DFT results

Compound	Space group	Case	Theory	Remark	ΔEf [eV/atom]	experimental value
Sc3GaN4	P4/mmm	-	r2SCAN meta-GGA	-	-1.6	-
LaAgSeTe	P21/c	-	PBEsol+D3(BJ)	-	-1.2	-
Al5Ni2Rh5Ti2	P4mm	-	rev-vdW-DF2	doubtful: it includes the strain energy of another functional's geometry	-0.9	-
LuScAlN3	Imm2	-	r2SCAN meta-GGA	doubtful: it includes the strain energy of another functional's geometry	-1.7	-
NiAs-type MoN	-	-	r2SCAN meta-GGA	doubtful: it includes the strain energy of another functional's geometry	-0.2	MoN (phase not stated): formation enthalpy -17 kcal/mol
pyrochlore Lu2Zr2O7	Fd-3m	-	MACE-MPA-0 (machine-learned potential)	-	-3.6	-
Bi2CaO6	P4_2/mnm	-	GGA-PBE	-	-1.2	-
Zr2YNaO6	Amm2	starting from the monoclinic Cm structure	MACE-MPA-0 (machine-learned potential)	-	-3.2	-
hexagonal NiSe	P63/mmc	-	GGA-PBE	-	-0.2	NiSe (phase not stated): formation enthalpy -14.7 kcal/mol (precipitated)
Ni2AsSb	Cm	-	GGA-PBEsol	-	-0.3	-
AlGaN2	P3m1	-	GGA-PBEsol	-	-1.1	-
Pb2ZrHfO6	R3m	-	GGA-PBE	-	-2.5	-
Pb2AsNbO6	Pmm2	-	LAK	doubtful: it includes the strain energy of another functional's geometry	-1.8	-
NbVO4	Pbcn	-	GGA-PBEsol	-	-2.6	-
Hf4Ru2BN	P-3m1	-	GGA-PBE	-	-0.6	-
Ga2In2SeTe3	Fmm2	-	PET-OMAD-S (machine-learned potential)	-	-0.3	-
GaInSbAs	R3m	-	SevenNet-0 (machine-learned potential)	-	-0.2	-
Ta2Ir	I4/mcm	-	PET-OMat-S (machine-learned potential)	-	-0.4	-
NiGe	Pmmn	-	RPBE	doubtful: it includes the strain energy of another functional's geometry	-0.2	-
MoWSSe3	-	atomically thin sheet	r2SCAN meta-GGA	doubtful: it includes the strain energy of another functional's geometry	-0.7	-
AuMgF3	Pm-3m	-	WC	-	-2.2	-
Sn3Pt4Si3	P-6m2	-	vdW-DF-C09	doubtful: it includes the strain energy of another functional's geometry	-0.4	-
Ga4NPAs2	Pmm2	-	MACE-MPA-0 (machine-learned potential)	doubtful: it includes the strain energy of another functional's geometry	0.2	-
Al2LuLaO6	P2_1/c	-	SevenNet-l3i5 (machine-learned potential)	-	-3.1	-
FeTmGe3	Pm-3m	-	GGA-PBE	-	-0.3	-
ScMo2Cr	P2/m	-	GGA-PBE	-	0.2	-
NbTaN2	Pmm2	Pmm2 ordered phase, 17% dissimilar pairs	DFT-LDA	-	-1.8	-
Mg2Zn3O5	R3m	-	LAK	doubtful: it includes the strain energy of another functional's geometry	-2.2	-
InAl2N3	P3m1	-	GGA-PBE	doubtful: it includes the strain energy of another functional's geometry	-0.8	-
Mn4ZnO8	R-3m	-	WC	-	-1.8	-
CdI2-type FeCl2	-	-	rev-vdW-DF2	-	-0.8	FeCl2 (hexagonal, R-3m): formation enthalpy -341 kJ/mol (298 K)
TiSn2GeS4Se4	C2	-	PET-OMAD-S (machine-learned potential)	-	-0.4	-